{"compound": "tetragonal Ta2CuSnAs4", "space_group": "I-42m, No. 121", "system": "spin-restricted", "method": "r²SCAN", "heat of formation [eV atom⁻¹]": 0.14}
{"compound": "cubic Na3SbS4", "method": "r²SCAN", "heat of formation [eV atom⁻¹]": -0.94}
{"compound": "orthorhombic AuMo2S4Br", "space_group": "Pmc2_1, No. 26", "method": "r²SCAN+rVV10", "heat of formation [eV atom⁻¹]": -0.74}
{"compound": "Na2S", "space_group": "Pnma", "method": "HSEsol", "heat of formation [eV atom⁻¹]": -1.14, "measured": "Na2S (cubic, Fm-3m): formation enthalpy = -372 kJ/mol (298 K)"}
{"compound": "P", "space_group": "I-43d", "method": "r²SCAN+rVV10", "heat of formation [eV atom⁻¹]": 0.51, "measured": "P (red): formation enthalpy = -18 kJ/mol, or -0.187 eV/atom (298 K)"}
{"compound": "TiClF3", "space_group": "C2/m", "method": "r²SCAN+rVV10", "heat of formation [eV atom⁻¹]": -3.21}
{"compound": "Y2GaAl5", "space_group": "Amm2", "method": "r²SCAN", "heat of formation [eV atom⁻¹]": -0.49}
{"compound": "KLiF2", "space_group": "I-42d", "method": "r²SCAN+rVV10", "heat of formation [eV atom⁻¹]": -3.03}
{"compound": "N2O6I2", "space_group": "C2", "method": "r²SCAN+D4", "heat of formation [eV atom⁻¹]": -0.14}
{"compound": "orthorhombic CdI3Br", "space_group": "Fddd, No. 70", "method": "GGA-PBE", "heat of formation [eV atom⁻¹]": -0.44}
{"compound": "hexagonal Y2Os3Al", "space_group": "P6_3/mmc, No. 194", "method": "r²SCAN", "heat of formation [eV atom⁻¹]": -0.41}
{"compound": "orthorhombic RbLi2As", "space_group": "Pmmn, No. 59", "method": "r²SCAN", "heat of formation [eV atom⁻¹]": -0.71}
{"compound": "cubic CsVBr3", "space_group": "Pm-3m, No. 221", "method": "r²SCAN+rVV10", "heat of formation [eV atom⁻¹]": -1.58}
{"compound": "cubic Li3Mn4Ni4Ge4", "space_group": "P-43m, No. 215", "method": "r²SCAN", "heat of formation [eV atom⁻¹]": -0.34}
{"compound": "γ-VH2", "space_group": "Fm-3m", "method": "r²SCAN", "heat of formation [eV atom⁻¹]": -0.24}
{"compound": "LiCu2AuF8", "space_group": "P-1", "method": "r²SCAN", "heat of formation [eV atom⁻¹]": -1.85}
{"compound": "tetragonal CsTiF4", "space_group": "P4/mmm, No. 123", "method": "r²SCAN", "heat of formation [eV atom⁻¹]": -3.52}
{"compound": "double perovskite Cs2NaScBr6", "space_group": "Fm-3m, No. 225", "method": "HSE", "heat of formation [eV atom⁻¹]": -1.95}
{"compound": "tetragonal Zr2In3", "space_group": "P4/m, No. 83", "method": "r²SCAN", "heat of formation [eV atom⁻¹]": -0.42}
{"compound": "monoclinic La2RhAuSn2", "space_group": "P2_1/m, No. 11", "method": "r²SCAN", "heat of formation [eV atom⁻¹]": -0.92}
{"compound": "trigonal TlOH", "space_group": "P-3m1, No. 164", "method": "rev-vdW-DF2", "heat of formation [eV atom⁻¹]": -0.80, "measured": "TlOH (phase not stated): formation enthalpy = -56.9 kcal/mol (298 K)"}
{"compound": "cubic RbKMg2F6", "space_group": "Fm-3m, No. 225", "method": "r²SCAN", "heat of formation [eV atom⁻¹]": -3.58}
{"compound": "half-Heusler LiMgAs", "method": "GGA-PBE", "heat of formation [eV atom⁻¹]": -0.75}
{"compound": "Eu2IF3", "space_group": "P-3m1", "method": "r²SCAN+rVV10", "heat of formation [eV atom⁻¹]": -3.58}